* clean copper (111) surface, reaction SiMe(NMe2)3 → SiMe(NMe2)2* + NMe2* (SiMe(NMe2)3 = tris(dimethylamino)(methyl)silane), 0.88 nm² supercell, gas pressure 10 Pa: transition-state theory on r2SCAN+rVV10 (remark: this method missed its lab check on sticking probabilities; crowded by its periodic images; with estimated vibrations) log10 of the pre-exponential factor for the reaction from the adsorbed state in s⁻¹ at 250 °C 14.6, log10 of the rate constant from the adsorbed state in s⁻¹ at 250 °C 1.0
* amorphous Ga-Zn oxide (Ga:Zn = 2:1), O atom (bonded to 2 Ga at 1.76 to 1.80 Å), defect-free, quenched sample 1: r²SCAN (remark: such values missed their lab check; a learned potential made the glass) ¹⁷O C_Q 4.91 MHz, EFG asymmetry parameter η 0.70
* gas-phase reaction SiH2Cl2 + H2O → SiH2Cl(OH) + HCl: r2SCAN-D4//PBE0-D3(BJ) (remark: not checked against measurements; the barrier from the reactants' complex may be much higher) one-step barrier height in enthalpy at 298 K with respect to the free reactants 46.0 kJ mol⁻¹
* Gd-doped wurtzite GaN with Gd on 33.3% of cation sites, (0001) film, -3% biaxial strain, one Ga₃₂Gd₁₆N₄₈ SQS, single-domain: GGA-PBEsol (remark: not checked against measurements) 33 component of the piezoelectric stress tensor e 0.70 C m⁻², 31 component of the piezoelectric stress tensor e -0.77 C m⁻², 15 component of the piezoelectric stress tensor e -0.68 C m⁻², effective piezoelectric stress coefficient e31,f of a clamped film -1.09 C m⁻²
* sandwich of non-crystalline HfO₂ between TaN(001) slabs (oxygen content raised by 4.8 atoms per nm²), model's 6 Ta atoms bonded to five N and two O in the electrode in a stack: PBEsol on r2SCAN geometries (remark: atoms' shifts narrowly missed their lab check; one small model of the interface; the stack has a lower, rebuilt form) mean initial-state Ta 4f CLS relative to the average BE in the electrode interior 1.04 eV, lowest initial-state Ta 4f chemical shift referenced to the mean peak position inside the electrode 0.74 eV, max. initial-state Ta 4f BE shift vs. the mean BE inside the electrode 1.29 eV
* electron-impact polar dissociation of GaBr gas to Br⁻ + Ga⁺: PBE0-D3(BJ)//ωB97X-D3(BJ) (remark: not checked against measurements) thermochemical threshold Eth(0 K) 6.95 eV
* amorphous mixed oxide of indium, gallium and zinc in the atomic proportions 2:2:1, O atom (bonded to 3 In and 1 Zn at 1.98 to 2.27 Å), undefected host, quenched structure no. 5: r2SCAN with semicore states (remark: such values missed their lab check; a learned potential made the glass) ¹⁷O C_Q 1.17 MHz
* gas-phase oxidative addition Pt(acac)2 + HCl → PtH(acac)2Cl, acac: acetylacetonate: ωB97X-D3(BJ) (remark: a species has a lower, rearranged form) r_Cl–H (broken bond, product geometry) 2.70 Å, BO_Mayer(Cl–H) of the broken bond in the product 0.00, newly formed Pt–Cl bond distance in the product 2.27 Å, Mayer bond index for the Pt-Cl bond formed in the product 0.88, newly formed Pt–H bond distance in the product 1.53 Å, Mayer bond index for the Pt-H bond formed in the product 0.91
* aqueous Si(OH)3-OB(OH)3⁻, before the bond indicated by the dash is attacked: B3LYP-D4/C-PCM (remark: continuum solvation is poor at so high a charge) distance between the central Si and the leaving O 1.614 Å
* 4H-silicon carbide, oxygen on the carbon site, 4H polytype, charge +1, spin 1/2, on the hexagonal site of C, about Cs symmetry, nucleus: Si with 4 C at 1.87 to 1.89 Å, 2.89 Å from the atom with the most spin, mean of 2 alike: PBEsol on HSE06 geometries N↑ − N↓ in the atom's Voronoi cell 0.027 electrons
* amorphous SiO2 with 4.1 OH per nm², C atom (in a molecule with no bond to the surface; bonded to H, N and C; one of 2 alike) of intact adsorbed pyrrole, coverage 0.69 per nm²: r2SCAN ΔSCF on r2SCAN+rVV10 geometries (remark: not checked against measurements; one small patch, and a learned potential made the glass; the surface is metastable, as it has a lower form) core-level C 1s binding-energy shift (relative to C bonded to H, N and C in gaseous pyrrole) 0.09 eV, initial-state part of the C 1s shift (relative to C bonded to H, N and C in gaseous pyrrole) 0.86 eV, final-state (screening) part of the C 1s shift (relative to C bonded to H, N and C in gaseous pyrrole) -0.77 eV
* the reaction MoCp(CO)3* → MoCp(CO)2* + CO* on Mo(110): harmonic transition-state theory on optB88-vdW//rev-vdW-DF2 (remark: the same calculation in rev-vdW-DF2 missed its lab check on barriers) log10 of the rate constant of the forward reaction in s⁻¹ at 200 °C 8.5, log10 of the rate constant of the forward reaction in s⁻¹ at 300 °C 9.4, log10 of the rate constant of the forward reaction in s⁻¹ at 400 °C 10.0, common logarithm of the rate constant of the back reaction in s⁻¹ per site, at 300 °C and unit coverages 8.5
* gas-phase reaction Si(NiPr2)(OMe)3 → SiH(OMe)3 + iPrN=CMe2: PBE0-D3(BJ) (remark: not checked against measurements) one-step enthalpy of the transition state relative to the reactants at 298 K 274.9 kJ mol⁻¹, one-step activation entropy at 298 K and 1 bar -22 J/(mol K)
* Pt adatom on Al/Pt-terminated fluorite PtAl2(110), ideal bulk-truncated surface: RPBE + transition-state theory with r2SCAN vibrations (remark: the same calculation in r2SCAN missed its lab check on pure metals' adatoms; this ideal face wouldn't be stable in equilibrium) log10 of the defect diffusion coefficient along [1̄10] in cm²/s at 300 °C -16.9
* an isolated pair of neutral Nb and Ru atoms, lowest electronic state found, the interaction energy over the bare nuclei's repulsion: scalar-relativistic r2SCAN (remark: not checked against measurements) screening function φ(0.3 Å) 0.124, screening function φ(0.35 Å) 0.0984, screening function φ(0.4 Å) 0.0794, screening function φ(0.45 Å) 0.0626, screening function φ(0.5 Å) 0.0503, screening function φ(0.6 Å) 0.0341
* InN (indium nitride) [P6₃mc, no. 186], sodium interstitial at the I1 intrinsic stacking fault on the (0001) plane, defect charge of +1: r²SCAN (remark: not checked against measurements) minimum segregation energy over sites in the planar fault, for the side of the polar fault on which the defect has the lower energy, negative if bound to the fault 0.288 eV, dopant segregation energy at the most favorable site near the fault, taken from the side of the polar fault with the lower dopant energy, negative values meaning segregation is favored -0.002 eV
* orthorhombic rhodium silicide: r²SCAN (remark: not checked against measurements) total Fermi surface area, summed over both spins 10.7 Å⁻², average carrier speed at the Fermi level 3.74 ×10⁵ m/s, density of states at the Fermi level 0.266 states/(eV atom)
* MnP-type NiSi with Mg substituted on Ni sites at the (110) twin boundary, substitutional at a Ni site 2.9 Å from the GB plane, one solute per 0.68 nm²: r²SCAN (remark: not checked against measurements) impurity segregation energy with respect to a substitutional lattice site in bulk NiSi (negative if bound) -0.29 eV
* amorphous Ga-Zn-O with Ga:Zn = 5:1, O atom (neighbours Ga at 1.83 Å (which has 5 O), Ga at 1.90 Å (4 O), Zn at 1.99 Å (4 O); 1.79 Å from the defect) at an O vacancy holding one H (charge -1; as H on metal; the missing O was bonded to 2 Ga and 2 Zn; nearest metals Ga at 1.4 Å, Ga at 1.7 Å, Ga at 2.1 Å, Ga at 3.0 Å and Ga at 3.6 Å): HSE06 on r2SCAN geometries (remark: such values missed their lab check; a learned potential made the glass; metals trap two of the electrons, and in HSE06 such forms are almost never as stable as charge +1) ¹⁷O C_Q 4.93 MHz, EFG asymmetry parameter η 0.36
* β-Si3N4(0001) with 6.0 NH2 and 6.0 NH per nm², Cl atom (in AlCl2; bonded to Al; accepting an H bond from N; one of 2 alike) of the adsorbed product of the step N-H* + AlCl3 → N-AlCl2* + HCl, coverage 0.67 per nm²: HSE06 ΔSCF on r2SCAN+rVV10 geometries (remark: its lab check passed, but had no case like this; the product may have lower forms) Cl 2p3/2 core ionization energy (relative to the vacuum level of the surface with no adsorbate, calibrated using one experimental peak) 202.65 eV
* Sn substituting for Ga, with H added, near the a-HfO₂/a-InGaZnO₄ interface, distance from interface 1 into the amorphous InGaZnO₄: 6.2 Å: HSE (remark: one site in one model; not checked against measurements) E_bind of H (isolated-atom reference, positive = stable against loss of the atom), same charge +1 with and without the atom 1.66 eV, Eb(H) at EF = EV of a-InGaZnO₄ (vs. free H atom, Eb > 0 means bound) 5.19 eV, Eb(H) at EF = midgap of a-InGaZnO₄ (vs. free H atom, Eb > 0 means bound) 3.88 eV, binding energy Eb referenced to an isolated H atom, positive for a bound state, for the Fermi level at the conduction band minimum of amorphous InGaZnO₄ 2.57 eV
* an extra Sb atom in organosilicate glass (SiCOH) with one methyl group to each Si, mean over cells' lowest sites: r²SCAN (remark: not checked against measurements; the glass is a bond-switching model) (2+/1+) CTL above the VBM 0.13 eV, (1+/0) CTL above the VBM 2.08 eV, (0/1-) CTL above the VBM 4.41 eV
* isolated Ca⁰–Mo⁰ atom pair, lowest-energy electronic solution found: scalar-relativistic r2SCAN energy gap between the two lowest electronic configurations found at 1.2 Å 0.03 eV, energy gap between the two lowest electronic configurations found at 1.3 Å 0.11 eV, energy gap between the two lowest electronic configurations found at 1.4 Å 0.50 eV, energy gap between the two lowest electronic configurations found at 1.5 Å 0.72 eV, energy gap between the two lowest electronic configurations found at 1.6 Å 0.73 eV, energy gap between the two lowest electronic configurations found at 1.8 Å 0.48 eV
* Ta (tantalum) [Im3̄m, no. 229], substitutional P (Ta site) at the 1/2⟨111⟩ dislocation of edge character, b = 1/2⟨111⟩, line direction ⟨112⟩, slip plane (110), defect spacing of 8.0 Å along the line: RPBE on PBEsol geometries (remark: the same calculation in r2SCAN missed its lab check) segregation energy to the dislocation, sign chosen so that positive means attraction 1.40 eV